DFT results

| Crystal | Symmetry | Case | Method | Remark | Result |
|---|---|---|---|---|---|
| Ge | Fd-3m | Ag_i at the core of the undissociated screw dislocation, Burgers vector 1/2⟨110⟩, line along ⟨110⟩, core structure: glide set, reconstructed with a double period, one defect per 16.1 Å of line | r²SCAN | - | distance from Ag to its nearest atom (at the core, charge +1) 2.57 Å; Löwdin charge of Ag (at the core, charge +1) 0.70 e; distance of its best site from the core's centre (charge +1) 0.8 Å; excess Voronoi volume of its best site in the clean core (charge +1) 5.4 % |
| α-AlF3(01-12) decorated with a single added AlF3 unit | - | ligand transfer F* + Zn(CH3)2 → CH3* + ZnF(CH3), which hands CH3 to the added Al atom (originally bonded to 5 F), simulation cell with a 1.92 nm² cross-section parallel to the surface | ωB97M-V//r2SCAN+rVV10 | not checked against measurements | adsorption energy before reaction (negative if bound) -0.96 eV; reaction energy (from the separated reactants to the separated products) 0.66 eV; reaction energy (from the separated reactants to the adsorbed products, before desorption) -0.88 eV; desorption energy of the gaseous product 1.54 eV |